{"formula": "4H-SiC", "case": "hydrogen at an interstitial site neighboring a silicon-on-carbon antisite defect (H_i–Si_C), 4H polytype, charge +1, Cs symmetry, local vibrational mode: the 3rd highest of 3, mostly of atoms other than the defect's H, in a phonon gap", "xc": "DFT (r2SCAN)", "fraction of the mode's kinetic energy on a Si atom 1.48 Å from the defect's H atom": 0.37, "fraction of the mode's kinetic energy on a nearby Si atom (larger contribution of 2 such atoms)": 0.15, "fraction of the mode's kinetic energy on a nearby Si atom (smaller contribution of 2 such atoms)": 0.14, "proportion of the vibrational mode's kinetic energy localised on the hydrogen of the defect": 0.06}